DFT results

gaseous GaMe2(CF3) (name: dimethyl(trifluoromethyl)gallium) was studied in CCSD(T)//ωB97X-D3(BJ) (remark: not checked against measurements), where its adiabatic ionization energy equals 9.15 eV, its EA (adiabatic) equals 0.64 eV and its vertical detachment energy of the anion equals 1.58 eV.
An In atom (bonded to 7 O; 3.67 Å from the defect) at an O vacancy holding one H (charge -1; as H on metal; the missing O was bonded to 1 In, 1 Ga and 1 Zn; nearest metals Zn at 1.6 Å, In at 2.0 Å, Ga at 2.5 Å, Zn at 3.1 Å and Zn at 3.5 Å) in a-InGaZnO4 (cooling rate 270 K/ps) was studied in r2SCAN meta-GGA (remark: such values missed their lab check, which had only other elements; a learned potential made the glass; it may ionize in a larger cell; metals trap two of the electrons, and in HSE06 such forms are almost never as stable as charge +1; includes a lasting rearrangement of the glass; the sign means little, as η is near 1), where its nuclear quadrupole interaction constant C_Q(¹¹⁵In) equals 104 MHz and its quadrupolar asymmetry parameter η_Q equals 0.96.
A pair made of an oxygen interstitial defect and a fluorine interstitial defect in 4H-SiC (4H polytype, charge 0, spin 1/2, about Cs symmetry, nucleus: F with 2 Si at 1.80 to 2.06 Å, part of the defect, 2.09 Å from the atom with the most spin) was studied in DD-PBE0 on HSE06 geometries (remark: this charge is never the stable one), where its isotropic part of the fluorine-19 hyperfine coupling equals 164 MHz, its ¹⁹F axial hyperfine parameter (A∥ − a_iso)/2 equals 66.8 MHz and its local spin population from Voronoi analysis equals 0.040 electrons.
Si2Cl6* dissociation to 2 SiCl3* on the Si termination of NiSi2(111) was studied in optB88-vdW//rev-vdW-DF2 (remark: the same calculation in rev-vdW-DF2 missed its lab check; a lower path, on which other bonds change too, may exist; only an estimate, as no saddle converged), where its intrinsic activation energy of the surface step, from the adsorbed reactant equals 1.04 eV and its E_TS − E(gas-phase reactant) equals 0.39 eV.
Within ωB97M-V/SMD//B3LYP-D4 with 12 explicit outer waters, the aqueous equilibrium [Hf(OH)4(H2O)2] + NO3⁻ + H⁺ ⇌ [Hf(NO3)(OH)3(H2O)3] (ligand, in any protonation state: nitrate) (remark: not checked against measurements, and ωB97M-V/SMD's mean absolute error on binding constants is 1.8 log units) is found to have a log K_eq at 25 °C of 4.6 and a standard reaction Gibbs energy at 25 °C of -26.3 kJ mol⁻¹.
A free-standing (001) slab, 0.79 nm thick, of molybdenum nitride Mo2N (I41/amd) (12 atomic layers, 300 K, current along the more conductive in-plane <100> axis) was studied in RPBE on rescaled r2SCAN geometries (remark: not checked against measurements), where its G_ball/W equals 6.97 G₀/nm, its area-normalized ballistic conductance equals 0.677 ×10¹⁵ S/m², its specific ballistic conductance (G/A) divided by its bulk value equals 0.733 and its conductivity ratio σ/σ_bulk assuming equal, constant relaxation times equals 0.931.
single Fe atom on freestanding 1T-TiS2 monolayer with two S vacancies at nearest sites on opposite faces was studied in RPBE on r2SCAN+rVV10 geometries (remark: the same calculation in r2SCAN+rVV10 missed its lab check; includes a lasting relaxation of the sheet; the empty opening is metastable), where its maximum binding energy over all sites, relative to the free atom (positive = bound) equals 3.71 eV, its saddle-point energy for passing through, measured from the free-atom limit equals -2.18 eV, its energy at the most stable site relative to an adatom on the pristine sheet equals 0.05 eV and its transition-state energy for passing through the sheet, relative to an adatom on the pristine sheet equals 1.59 eV.
the elementary step cyclo[CCH(O)CH2CH2CCHCH2CH]* → cyclo[CCH(O)CH2CH2CCHCHCH]* + H* on the Rh(111) surface was studied in optB88-vdW//rev-vdW-DF2 (remark: not checked against measurements), where its ΔE_r (each adsorbed species calculated separately) equals -0.56 eV.
P in place of one Ti atom 4.7 Å below the Si-terminated C54-TiSi2(111) surface (axes a < b < c) was studied in r2SCAN+rVV10 on rescaled rev-vdW-DF2 geometries (remark: the same calculation in rev-vdW-DF2 missed its lab check on pure metals; the clean surface is partly reconstructed), where its substitution energy of P for Ti (P referenced to gas-phase PH3 minus 3/2 H2, Ti to solid Ti) equals 4.21 eV.
Within r2SCAN+rVV10, the reaction SiHCl3(g) → SiHCl2* + Cl* (dissociative adsorption; SiHCl2 goes to the P atom and Cl to the Si atom) at the two atoms of one dimer (bare Si and bare P) on otherwise H-passivated Si(001)-2×1 surface (surface supercell of 2.36 nm²) (remark: the saddle covers only part of the step) is found to have a TS distance between the Si and P atoms that become bonded of 2.44 angstrom, a TS distance between the Cl and Si atoms that become bonded of 3.32 angstrom, a TS bond length of the Si–Cl bond that is cleaved of 2.18 angstrom and a lower bound on ν‡ (imaginary mode, absolute value) of 44 cm⁻¹.
A boron dopant on a germanium site in α-quartz GeO2 (P3121) (charge +1, spin 1, about C1 symmetry, nucleus: O with 1 B at 1.38 Å and 1 Ge at 1.76 Å, 2.38 Å from the atom with the most spin) was studied in PBEsol on HSE06 geometries (remark: a lower, rearranged state exists), where its isotropic hyperfine parameter a for ¹⁷O equals -5.91 MHz, its b(¹⁷O) in A∥ = a + 2b equals 6.12 MHz, its ¹⁷O nuclear quadrupole coupling e²Qq/h equals -6.20 MHz and its local spin population from Voronoi analysis equals 0.159 electrons.
The etch step (*Ge)(*Si)(*SiCl)SiCl → the surface without it + SiCl2(g) (SiCl2 leaving, with its neighbour's Cl; Ge in place of one of the site's Si neighbours) on Si(100)-(2×1) surface with every surface dimer terminated by one Cl per atom (cell area 1.18 nm²) was studied in r2SCAN+rVV10, where its silicon-chlorine distance in the transition-state geometry, for the bond that forms equals 2.07 angstrom, its Si-Cl separation at the saddle point (bond broken in the reaction) equals 3.46 angstrom, its Si-Si distance at the transition state (a bond that the reaction breaks, shorter of two) equals 3.05 Å, its Si-Si distance at the transition state (a bond that the reaction breaks, longer of two) equals 4.29 Å, its Si-Ge separation at the saddle point (bond broken in the reaction) equals 4.28 angstrom and its lower bound on the imaginary-mode wavenumber of the transition state equals 34 cm⁻¹.